First-principles data

At the r²SCAN+D3(BJ) level, CuO2 [Cmcm] shows an a of 2.945 Å, a b lattice parameter of 9.830 Å, a c-axis length of 3.761 Å, a D_calc of 5.829 g/cm^3, a nearest-neighbor distance averaged over all atoms of 1.944 Å and a minimum first-shell distance around Cu of 1.941 Å.
At the DFT-PBE level, TiSiC2 [P3m1] (at 12 GPa) shows a calculated direct gap E_g,dir of 1.353 eV.
At the revPBE level, RuCoAl2 [P4/mmm] shows a bulk elastic modulus of 180 GPa.
At the hybrid DFT (HSE06) level, GaAl3As4 [Cc] (remark: doubtful: it includes the strain energy of another functional's geometry) shows a total energy with respect to the Cm configuration with 42% unlike-atom pairs of -0.037 meV per atom.